DFT results

We ran harmonic transition-state theory on optB88-vdW//rev-vdW-DF2 on AlCl2F* → AlClF* + Cl* on the Al-terminated Al3Ta(110) surface (remark: the same calculation in rev-vdW-DF2 missed its lab check on barriers) and found that its log10(k$_{f}$/s⁻¹) at 200 °C is 6.3, its log10(k$_{f}$/s⁻¹) at 300 °C is 7.5, its log10(k$_{f}$/s⁻¹) at 400 °C is 8.3, its log10(k$_{rev}$/s⁻¹) at 300 °C, per site at unit coverages is 12.1 and its log10 of the reaction probability per gas-surface collision at 300 °C is 0.0.

We ran harmonic transition-state theory on rev-vdW-DF2 on the dissociation of adsorbed HI into adsorbed H and I on Ru(0001) (remark: this method missed its lab check on barriers; the path may rise further; only an estimate, as no saddle converged) and found that its log10(k$_{f}$/s⁻¹) at 200 °C is 12.5, its log10(k$_{f}$/s⁻¹) at 300 °C is 12.5, its log10(k$_{f}$/s⁻¹) at 400 °C is 12.5, its log10(k$_{rev}$/s⁻¹) at 300 °C, per site at unit coverages is -7.5 and its log10 of the reaction probability per gas-surface collision at 300 °C is 0.0.